BGaP₂ (P3m1, #156), at 3 GPa
functional: HSE06@PBE
calculated E_g: 0.94 eV